{"formula": "orthorhombic Al4Co", "sg": "Cmmm", "xc": "r2SCAN", "position of the reflectivity dip [nm]": 420, "minimum reflectance of the dip [%]": 53}
{"formula": "orthorhombic In4Rh2YCa", "sg": "Amm2", "xc": "r2SCAN", "position of the reflectivity dip [nm]": 520, "minimum reflectance of the dip [%]": 46}
{"formula": "tetragonal MgSc2YC", "sg": "P4/mmm", "xc": "r2SCAN", "position of the reflectivity dip [nm]": 420, "minimum reflectance of the dip [%]": 42}
{"formula": "orthorhombic Ir3NbMg2", "sg": "Cmmm", "xc": "r2SCAN", "position of the reflectivity dip [nm]": 530, "minimum reflectance of the dip [%]": 49}
{"formula": "tetragonal GaMnSrP", "sg": "P4/nmm", "xc": "r²SCAN+rVV10", "position of the reflectivity dip [nm]": 410, "minimum reflectance of the dip [%]": 35}
{"formula": "orthorhombic RuYGe2", "sg": "Immm", "xc": "r2SCAN", "position of the reflectivity dip [nm]": 480, "minimum reflectance of the dip [%]": 40}
{"formula": "tetragonal RhNiSrAs2", "sg": "P4/nmm", "xc": "r2SCAN", "position of the reflectivity dip [nm]": 440, "minimum reflectance of the dip [%]": 33}
{"formula": "trigonal Sc2NH2", "sg": "P-3m1", "xc": "r2SCAN", "position of the reflectivity dip [nm]": 500, "minimum reflectance of the dip [%]": 26}